Simulation summary

Q: What does optB88-vdW//rev-vdW-DF2 give for the reaction MoI* → Mo* + I* on Mo(111) (remark: the same calculation in rev-vdW-DF2 missed its lab check)?
A: The activation barrier from the adsorbed reactant is 0.22 eV.

Q: What does RPBE//rev-vdW-DF2 give for the reaction Al(CH3CH(CH2)CH3)2(acac)* → Al(CH3CH(CH2)CH3)(acac)* + CH3CH(CH2)CH3* on Al-terminated θ-CuAl2(001) (acac: acetylacetonate) (remark: the saddle has no imaginary mode on a rigid slab)?
A: The activation barrier from the adsorbed reactant is 0.79 eV and the energy of the transition state relative to the gas-phase reactant is 0.88 eV.

Q: What does rev-vdW-DF2 give for the H-transfer step from adsorbed C2H2 to the Ni(111) surface, C2H2* → CHC* + H* (remark: this method missed its lab check)?
A: The activation barrier from the adsorbed reactant is 1.13 eV and the energy of the transition state relative to the gas-phase reactant is -1.70 eV.

Task: estimate the rev-vdW-DF2 result for the H-transfer step from adsorbed CH2CHCH2O to the Co(0001) surface, CH2CHCH2O* → CHCHCH2O* + H* (remark: this method missed its lab check).
Answer: activation barrier from the adsorbed reactant 0.56 eV

Task: estimate the optB88-vdW//rev-vdW-DF2 result for the reaction NH2* → NH* + H* on Si-terminated C54-TiSi2(111) (remark: the same calculation in rev-vdW-DF2 missed its lab check).
Answer: activation barrier from the adsorbed reactant 1.13 eV

Task: estimate the optB88-vdW//rev-vdW-DF2 result for bond scission in SiIOH* yielding SiOH* + I* on hexagonal MoSi2(10-11) terminated by Si atoms (remark: the same calculation in rev-vdW-DF2 missed its lab check; the saddle has no imaginary mode on a rigid slab; the barrier may be too low, as DFT didn't follow the whole path).
Answer: activation barrier from the adsorbed reactant 0.35 eV

Task: estimate the rev-vdW-DF2 result for the reaction Ti(NH3)I* → TiI* + NH3* on N/Ti-terminated TiN(100) (remark: this method missed its lab check).
Answer: activation barrier from the adsorbed reactant 0.54 eV

Task: estimate the optB88-vdW//rev-vdW-DF2 result for *SiCl2CH3 decomposition to *CH3 + *SiCl2 over the Si-terminated (021) facet of ZrSi2 (lattice constants c < a < b) (remark: the same calculation in rev-vdW-DF2 missed its lab check).
Answer: activation barrier from the adsorbed reactant 1.69 eV